DFT results

We ran r²SCAN on CdMn5Al4As4Se6 (space group R3m, #160) and found that its mean atomic volume is 24.3 Å³/atom.
When Be2GeO4 (space group Pnma, #62) is calculated with r²SCAN, the mean atomic volume is 9.3 Å³/atom.
We ran HSE06 on beryllium diphosphide (space group P41212, #92) and found that its mean atomic volume is 16.3 Å³/atom.
When Cu2ZnSiSe3S (space group Cm, #8) is calculated with HSE06, the mean atomic volume is 20.6 Å³/atom.
When BaCaIr4 (space group F-43m) is calculated with r²SCAN, the mean atomic volume is 19.1 Å³/atom.
We ran r²SCAN on CsRbBi2 (space group P21/c) and found that its mean atomic volume is 48.5 Å³/atom.
When CuB2P5 (space group I-42m) is calculated with r²SCAN, the mean atomic volume is 14.2 Å³/atom.
When RhBi3 (space group Im-3, #204) is calculated with r²SCAN, the mean atomic volume is 28.5 Å³/atom.
We ran vdW-DF3-opt2 on Rb4Pd2PoSe2S (space group Pmma) and found that its mean atomic volume is 29.9 Å³/atom.
We ran HSE06 on Ba3GeO4 (space group Pmn21) and found that its mean atomic volume is 20.5 Å³/atom.
We ran r²SCAN on TiPdSi (space group Pnma, #62) and found that its mean atomic volume is 14.7 Å³/atom.
We ran r²SCAN on bismuth pyrotitanate (space group Fd-3m, #227) and found that its mean atomic volume is 12.5 Å³/atom.